DFT results

compound, system, method, remark, average length of the bonds undergoing the stretching vibration [Å]
(101) surface of α-cristobalite SiO2 with 4.9 Q³ silanols/nm², "band of the antisymmetric Hf-N stretch of N bonded to two C and Hf (mixed with the rock of CH3 bonded to N; symmetric N-C stretch of CH3 bonded to N; one mode per cell) at the reacting site after the step La-O-H* + Hf(NMe2)4 → La-O-Hf(NMe2)3* + HNMe2 (earlier: LaCp3 binds at O-H and loses Cp as CpH, then H2O replaces the grafted group's Cp with OH, releasing CpH (twice)), in-plane cell area of 1.6 nm²", PBEsol, "another conformer than in r2SCAN+rVV10; other bonds also changed, which the equation doesn't show; the product may have lower forms", 2.038
(0001) face of beta-Si3N4 carrying 6.0 NH2 sites and 6.0 NH sites per nm², "band of the symmetric N-H stretch of NH2 bonded to Si (one mode per cell) at the reacting site before the step N-H* + N-Hf(NH2)3* → (N)2Hf(NH2)2* + NH3 (earlier: HfCl4 binds at N-H and loses Cl as HCl, then NH3 replaces the grafted group's Cl with NH2, releasing HCl (three times)), in-plane cell area of 1.5 nm²", PBEsol, -, 1.025
clean Si(001)-(2×1) surface, "band of the Sn-H stretch of SnH3 bonded to Ge (one mode per cell) at the reacting site after the step SnH4(g) → SnH3* + H* (at neighbouring atoms of two dimers in one row (bare Ge and bare Ge)), in-plane cell area of 2.4 nm²", rev-vdW-DF2, the product may have lower forms, 1.723